DFT results

Zr2Pd2Au in Cmcm by r²SCAN => E_f -0.71 eV/atom
Ca₂ZnP₂ in Cmc2₁, orthorhombic by DD-RSH-CAM with spin-orbit coupling => calculated bandgap difference (lowest direct − fundamental, DD-RSH-CAM) 0.31 eV
La2Sb in I4/mmm by r²SCAN => calculated E_gap 0.00 eV [measured: band gap = 0 eV (a metal, no gap)]
Cd₅ZnO₆ in P31m, trigonal, (112̄0) surface by r²SCAN => γ_surf 0.92 J m⁻²
NaBC in P6₃/mmc, hexagonal by r2SCAN+rVV10 => calculated E_gap 1.35 eV
ilmenite-type ZnTiO₃ by r2SCAN+U => density ρ 5.18 g cm⁻³, energy above the convex hull of competing phases 11 meV atom⁻¹ [measured: density = 5.12 g/cm³ (298 K)]
HfSiAs in P4/nmm by r²SCAN => G-modulus 87 GPa, elastic modulus (E) 213 GPa
Cd₃₁MoSe₃₂ in Pm3̄m, cubic by r²SCAN => density ρ 6.91 g cm⁻³, energy above the convex hull of competing phases 108 meV atom⁻¹, cohesive energy 2.52 eV/atom, total density of states (TDOS) at E_F 0.05 per eV per atom
Sr₂Bi₂S₅ in Pnma, orthorhombic by r2SCAN+rVV10 => G-modulus 20 GPa, elastic modulus (E) 53 GPa
Fe2CuGe2 in Pmma, (011) surface by r²SCAN => γ_surf 1.54 J m⁻²
Sc₃N₂ in R3̄m, rhombohedral, neutral missing N atom, N-rich by r²SCAN => formation energy 4.82 eV
Lu₂AuHg in Fm3̄m, cubic by r²SCAN => density ρ 13.74 g cm⁻³, energy above the convex hull of competing phases 12 meV atom⁻¹, total density of states (TDOS) at E_F 0.47 per eV per atom
Ti8O13 in R-3 by r²SCAN => O vacancy formation energy E_vac at the surface 5.10 eV
RuGe₄ in I4/mcm, tetragonal, neutral missing Ru atom by r²SCAN => change in net magnetic moment per vacancy 0.00 Bohr magnetons
CuMg₂IrO₆ in P1, triclinic by r²SCAN => G-modulus 69 GPa, elastic modulus (E) 180 GPa
Cd₄Te₃Se in Pmm2, orthorhombic by r2SCAN with spin-orbit coupling => spin splitting at the bottom of the conduction band with the r2SCAN meta-GGA 0.000 meV, r2SCAN k-linear spin-splitting coefficient at the CBM 0.04 eV Å, Rashba contribution to the spin texture at the conduction band edge (r2SCAN) 0.00 %, valley splitting energy at the top of the valence band with the r2SCAN meta-GGA 0.000 meV
Sr₃Ti₂O₆ in I4/mmm, tetragonal by r²SCAN => G-modulus 74 GPa, elastic modulus (E) 186 GPa
RuIn₃Al₈Sb₁₂ in P1, triclinic by r2SCAN+rVV10 => B_0 55 GPa
SrCoO2 in Cmcm by r²SCAN => volume per atom 13.7 Å3/atom
BaCdAsF in P4/nmm, tetragonal by derived from a search for surface states (r2SCAN) => semi-local surface gap normalised to the bulk value, E_g,surf/E_g,bulk 88 %
PbMgF₆ in R3̄, rhombohedral, (011̄5) surface by r2SCAN+rVV10 (remark: perhaps lowered by a distortion) => γ_surf 0.69 J m⁻²
Ga₂AlAsSe₃ in Cm, monoclinic, start: r²SCAN by G0W0 from r2SCAN => G0W0-corrected r2SCAN minimum direct band gap 1.78 eV, offset of the smallest direct gap above the band gap in G0W0 starting from r2SCAN 0.11 eV
Y11RuF36 in P1 by r2SCAN0 (remark: the magnetic order is undecided) => largest local moment 3.60 Bohr magnetons, saturation magnetic polarisation J_s 0.11 T
alpha-BeO by r²SCAN => density ρ 3.02 g cm⁻³, energy above the convex hull of competing phases -2959 meV atom⁻¹, cohesive energy 6.28 eV/atom [measured: density = 3 g/cm³ (alpha, hexagonal), cohesive energy = 1183.1 kJ/mol (298 K, enthalpy of atomisation at 298.15 K)]